| crystal | symmetry | theory | magnetic moment [Bohr magnetons per atom] |
|---|---|---|---|
| SrNi4Bi12 | Im-3 | OFR2 | 0.00 |
| RuGe | P213 | HSE06+D3 | 0.00 |